r2SCAN+U and HSE06 predicts that CoCuBaF6 [C2] (remark: signs depend on the cell's orientation) has a piezoelectric stress coefficient (e34) of -0.01 C/m² and a piezoelectric stress coefficient (e36) of 0.24 C/m².
DFT (r2SCAN) gives half-Heusler BiNiSc (remark: signs depend on the cell's orientation) a piezoelectric stress coefficient (e14) of -0.12 C/m².
DFT (r2SCAN) predicts that NiFeTi2Sb2 [R3m] (remark: signs depend on the cell's orientation) has a piezoelectric stress coefficient (e15) of 0.68 C/m², a piezoelectric stress coefficient (e22) of 1.26 C/m², a piezoelectric stress coefficient (e31) of 0.80 C/m² and a piezoelectric stress coefficient (e33) of -1.05 C/m².
DFT (r2SCAN) gives NaAs [P2_12_12_1] (remark: signs depend on the cell's orientation) a piezoelectric stress coefficient (e14) of 0.01 C/m², a piezoelectric stress coefficient (e25) of 0.21 C/m² and a piezoelectric stress coefficient (e36) of -0.24 C/m².
DFT (r2SCAN) predicts that gamma-lithium iodate (remark: signs depend on the cell's orientation) has a piezoelectric stress coefficient (e15) of 0.71 C/m², a piezoelectric stress coefficient (e24) of 0.79 C/m², a piezoelectric stress coefficient (e31) of 0.54 C/m², a piezoelectric stress coefficient (e32) of 0.45 C/m² and a piezoelectric stress coefficient (e33) of 0.70 C/m².
DFT (r2SCAN) predicts that ordered Zr0.5Ti0.5O2 [P1] (remark: signs depend on the cell's orientation) has a piezoelectric stress coefficient (e11) of -0.02 C/m², a piezoelectric stress coefficient (e12) of -0.20 C/m², a piezoelectric stress coefficient (e13) of -0.12 C/m², a piezoelectric stress coefficient (e14) of 0.27 C/m², a piezoelectric stress coefficient (e15) of 0.52 C/m² and a piezoelectric stress coefficient (e16) of -0.70 C/m².
DFT (r2SCAN) predicts that Ca2InGaO5 [Cmc21] (remark: signs depend on the cell's orientation) has a piezoelectric stress coefficient (e15) of 0.44 C/m², a piezoelectric stress coefficient (e24) of -0.06 C/m², a piezoelectric stress coefficient (e31) of 0.26 C/m², a piezoelectric stress coefficient (e32) of -0.08 C/m² and a piezoelectric stress coefficient (e33) of 0.67 C/m².
DFT (r2SCAN) predicts that NbCu3TeSe3 [R3m] (remark: signs depend on the cell's orientation) has a piezoelectric stress coefficient (e15) of -0.06 C/m², a piezoelectric stress coefficient (e22) of -0.11 C/m², a piezoelectric stress coefficient (e31) of -0.11 C/m² and a piezoelectric stress coefficient (e33) of 0.06 C/m².
DFT (r2SCAN) gives Ge2B2O5 [P1] (remark: signs depend on the cell's orientation) a piezoelectric stress coefficient (e11) of -0.04 C/m², a piezoelectric stress coefficient (e12) of -0.04 C/m², a piezoelectric stress coefficient (e13) of -0.49 C/m², a piezoelectric stress coefficient (e14) of -0.11 C/m², a piezoelectric stress coefficient (e15) of -0.21 C/m² and a piezoelectric stress coefficient (e16) of 0.06 C/m².
DFT (r2SCAN) gives Ca2BiO6As [Cmc2_1] (remark: signs depend on the cell's orientation) a piezoelectric stress coefficient (e15) of -0.06 C/m², a piezoelectric stress coefficient (e24) of -0.19 C/m², a piezoelectric stress coefficient (e31) of 0.06 C/m², a piezoelectric stress coefficient (e32) of 0.50 C/m² and a piezoelectric stress coefficient (e33) of -0.07 C/m².
DFT (r2SCAN) gives Au3P11 [Cm] (remark: signs depend on the cell's orientation) a piezoelectric stress coefficient (e31) of 0.15 C/m², a piezoelectric stress coefficient (e32) of 0.18 C/m², a piezoelectric stress coefficient (e33) of 0.36 C/m² and a piezoelectric stress coefficient (e35) of -0.13 C/m².
DFT (r2SCAN) gives Y3NbO7 [C2221] (remark: signs depend on the cell's orientation) a piezoelectric stress coefficient (e14) of -0.10 C/m², a piezoelectric stress coefficient (e25) of 0.06 C/m² and a piezoelectric stress coefficient (e36) of -0.61 C/m².
r2SCAN and HSE06 gives Nb3Ba7O15 [P1] (remark: signs depend on the cell's orientation) a piezoelectric stress coefficient (e31) of -0.13 C/m², a piezoelectric stress coefficient (e32) of 0.00 C/m², a piezoelectric stress coefficient (e33) of -0.12 C/m², a piezoelectric stress coefficient (e34) of -0.03 C/m², a piezoelectric stress coefficient (e35) of -0.07 C/m² and a piezoelectric stress coefficient (e36) of 0.04 C/m².
r2SCAN+U and HSE06 gives V2TaBaO8 [P1] (remark: signs depend on the cell's orientation) a piezoelectric stress coefficient (e31) of -0.04 C/m², a piezoelectric stress coefficient (e32) of -0.09 C/m², a piezoelectric stress coefficient (e33) of -0.25 C/m², a piezoelectric stress coefficient (e34) of -0.06 C/m², a piezoelectric stress coefficient (e35) of -0.04 C/m² and a piezoelectric stress coefficient (e36) of 0.04 C/m².
r2SCAN+U and HSE06 predicts that Fe2LuO4 [Pm] (remark: signs depend on the cell's orientation) has a piezoelectric stress coefficient (e31) of -0.15 C/m², a piezoelectric stress coefficient (e32) of 0.07 C/m², a piezoelectric stress coefficient (e33) of -0.10 C/m² and a piezoelectric stress coefficient (e35) of -0.04 C/m².
r2SCAN+U and HSE06 predicts that Ca2CrO7P [Cm] (remark: signs depend on the cell's orientation) has a piezoelectric stress coefficient (e31) of 0.13 C/m², a piezoelectric stress coefficient (e32) of -0.16 C/m², a piezoelectric stress coefficient (e33) of 0.00 C/m² and a piezoelectric stress coefficient (e35) of -0.06 C/m².
r2SCAN+U and HSE06 gives Mn5Ba6O15 [R32] (remark: signs depend on the cell's orientation) a piezoelectric stress coefficient (e11) of 0.25 C/m² and a piezoelectric stress coefficient (e14) of 0.02 C/m².
r2SCAN+rVV10 and r2SCAN gives La5GaTe8 [I-4] (remark: signs depend on the cell's orientation) a piezoelectric stress coefficient (e14) of -0.35 C/m², a piezoelectric stress coefficient (e15) of -0.42 C/m², a piezoelectric stress coefficient (e31) of -0.29 C/m² and a piezoelectric stress coefficient (e36) of -0.43 C/m².
r2SCAN and HSE06 predicts that Gd4Sr3O9 [R3] (remark: signs depend on the cell's orientation) has a piezoelectric stress coefficient (e11) of 0.09 C/m², a piezoelectric stress coefficient (e14) of 0.09 C/m², a piezoelectric stress coefficient (e15) of -0.23 C/m², a piezoelectric stress coefficient (e22) of -0.04 C/m², a piezoelectric stress coefficient (e31) of 0.08 C/m² and a piezoelectric stress coefficient (e33) of -0.65 C/m².
DFT (r2SCAN) gives 6H-zinc sulphide [P6_3mc] (remark: signs depend on the cell's orientation) a piezoelectric stress coefficient (e15) of -0.09 C/m², a piezoelectric stress coefficient (e31) of -0.10 C/m² and a piezoelectric stress coefficient (e33) of 0.16 C/m².
DFT (r2SCAN) gives TaScPtO6 [P4_2nm] (remark: signs depend on the cell's orientation) a piezoelectric stress coefficient (e15) of -0.38 C/m², a piezoelectric stress coefficient (e31) of -0.57 C/m² and a piezoelectric stress coefficient (e33) of 0.05 C/m².
r2SCAN+U and HSE06 predicts that NiS3O9 [Cc] (remark: signs depend on the cell's orientation) has a piezoelectric stress coefficient (e11) of 0.17 C/m², a piezoelectric stress coefficient (e12) of 0.00 C/m², a piezoelectric stress coefficient (e13) of -0.10 C/m², a piezoelectric stress coefficient (e15) of 0.05 C/m², a piezoelectric stress coefficient (e24) of -0.05 C/m² and a piezoelectric stress coefficient (e26) of 0.02 C/m².
DFT (r2SCAN) predicts that Zn2VO7P [Cm] (remark: signs depend on the cell's orientation) has a piezoelectric stress coefficient (e11) of 2.17 C/m², a piezoelectric stress coefficient (e12) of -0.08 C/m², a piezoelectric stress coefficient (e13) of 0.08 C/m², a piezoelectric stress coefficient (e15) of -0.90 C/m², a piezoelectric stress coefficient (e24) of 0.05 C/m² and a piezoelectric stress coefficient (e26) of 0.45 C/m².
DFT (r2SCAN) gives SnBe2SiP4 [I-4] (remark: signs depend on the cell's orientation) a piezoelectric stress coefficient (e14) of -0.09 C/m², a piezoelectric stress coefficient (e15) of -0.03 C/m², a piezoelectric stress coefficient (e31) of -0.04 C/m² and a piezoelectric stress coefficient (e36) of -0.05 C/m².